reaction Mo(N(CH3)2)* → Mo* + N(CH3)2* on Mo(110) precovered with 10.7 O per nm², surface cell area 1.12 nm² | optB88-vdW//rev-vdW-DF2 (remark: the same calculation in rev-vdW-DF2 missed its lab check on clean surfaces' barriers; the layer rearranges into a higher form than its reference, and a lower one may exist; the layer has a lower arrangement that the search missed; the barrier may be too high, as the path starts above the reactants' lowest state) | activation energy from the adsorbed reactant 1.46 eV
Cu in place of one Ni atom 4.4 Å below the Ni-terminated δ-Ni2Si(100) surface, axes b < a < c | rev-vdW-DF2 | height of Cu relative to the top atomic plane of the clean surface -4.37 Å | distance of Cu from the ideal lattice position 0.10 Å | shortest Cu–Si distance 2.42 Å | shortest Cu–Ni distance 2.52 Å | net Bader charge of Cu 0.02 e | greatest distance moved by a host atom 0.08 Å
gas-phase dissociation NbMe → Nb + CH3 | PBE0-D3(BJ)//ωB97X-D3(BJ) (remark: not checked against measurements) | bond dissociation energy (BDE) at 0 K 2.47 eV
Si-Ge bond breaking by H2O in the water-solvated SiF₃-GeH₃ cluster model of SiGe, associative mechanism, in pure water, 3 extra water molecules treated explicitly | LC-ωPBE-D3(BJ)/SMD//B3LYP-D4 (remark: this method missed its lab check; the change with temperature is unreliable; ωB97M-V's barriers for Ge and SiGe are far above those from measured etch rates) | log10 k (Eyring, per bond, k in s⁻¹, 80 °C, pure water) -2.3 | log10 k (Eyring, per bond, k in s⁻¹, 160 °C, pure water) -0.9